{"formula": "V8Au", "sg": "I4/mmm", "case": "(110) surface, 18.8 Å film", "xc": "HSE06", "electronic density of states near the Fermi level (within about 0.2 eV) [states/eV per atom]": 0.751}
{"formula": "CuGeSr", "sg": "I41md, no. 109", "case": "(110)-oriented surface, 6.1 Å thick film", "xc": "r2SCAN", "electronic density of states near the Fermi level (within about 0.2 eV) [states/eV per atom]": 0.708}
{"formula": "AsHgSbSn3", "sg": "P21/m, no. 11", "case": "(001)-oriented surface, 8.9 Å thick film", "xc": "PBEsol", "electronic density of states near the Fermi level (within about 0.2 eV) [states/eV per atom]": 0.484}
{"formula": "PtTa8", "sg": "Fmmm, no. 69", "case": "(001)-oriented surface, 13.6 Å thick film", "xc": "HSE06", "electronic density of states near the Fermi level (within about 0.2 eV) [states/eV per atom]": 0.768}
{"formula": "Ni5Rh4", "case": "(100)-cut slab, ~8 Å slab cut parallel to {110} of the cubic parent structure, with Pt occupying the outermost Ni sites", "xc": "PBEsol", "electronic density of states near the Fermi level (within about 0.2 eV) [states/eV per atom]": 1.872, "spin polarisation near the Fermi level [%]": -15.46, "maximum local spin moment [μB]": 0.624}
{"formula": "MgNiSi", "sg": "Pnma", "case": "(010) surface, 4.0 Å film", "xc": "r2SCAN+rVV10", "electronic density of states near the Fermi level (within about 0.2 eV) [states/eV per atom]": 0.485}
{"formula": "dibarium nitride", "sg": "R-3m, no. 166", "xc": "r2SCAN", "electronic density of states near the Fermi level (within about 0.2 eV) [states/eV per atom]": 0.526, "mean carrier speed at the Fermi energy [10⁵ m/s]": 3.131}
{"formula": "CoCuAl2", "sg": "Fm-3m", "case": "(110) surface, 10.2 Å film", "xc": "r2SCAN+rVV10", "electronic density of states near the Fermi level (within about 0.2 eV) [states/eV per atom]": 0.573}
{"formula": "Sc2S", "sg": "P4/nmm", "case": "(100) surface, 10.8 Å film", "xc": "HSE06", "electronic density of states near the Fermi level (within about 0.2 eV) [states/eV per atom]": 0.501}
{"formula": "Nb6Ta2Ti", "sg": "C2/m, no. 12", "xc": "PBEsol", "electronic density of states near the Fermi level (within about 0.2 eV) [states/eV per atom]": 1.435, "G_Hill [GPa]": 42.10, "Young's modulus (Voigt–Reuss–Hill average) [GPa]": 117.1, "Poisson's ratio (Voigt–Reuss–Hill average)": 0.391, "longitudinal acoustic velocity (polycrystalline average) [km/s]": 4.788, "v_t (polycrystal) [km/s]": 2.027}
{"formula": "CPSc3", "sg": "Cmcm, no. 63", "case": "(110)-oriented surface, 13.3 Å thick film", "xc": "HSE03", "electronic density of states near the Fermi level (within about 0.2 eV) [states/eV per atom]": 0.606}
{"formula": "Ba3Ca", "sg": "P4/mmm, no. 123", "case": "(110)-oriented surface, 16.9 Å thick film", "xc": "optB88-vdW", "electronic density of states near the Fermi level (within about 0.2 eV) [states/eV per atom]": 1.574}
{"formula": "Ag2Au3", "sg": "I4/mmm, no. 139", "xc": "HSE06", "remark": "doubtful", "electronic density of states near the Fermi level (within about 0.2 eV) [states/eV per atom]": 0.197}
{"formula": "LaPdRuSi2", "sg": "I-4m2, no. 119", "case": "(100)-oriented surface, 10.3 Å thick film", "xc": "r2SCAN", "electronic density of states near the Fermi level (within about 0.2 eV) [states/eV per atom]": 0.470}
{"formula": "Hf2NbS8Zr", "sg": "Pm, no. 6", "case": "freestanding sheet, layer number N = 1", "xc": "rev-vdW-DF2", "electronic density of states near the Fermi level (within about 0.2 eV) [states/eV per atom]": 0.353}
{"formula": "Ge4NbTa", "sg": "C2/m, no. 12", "case": "(100)-oriented surface, 8.5 Å thick film", "xc": "r2SCAN", "electronic density of states near the Fermi level (within about 0.2 eV) [states/eV per atom]": 0.407}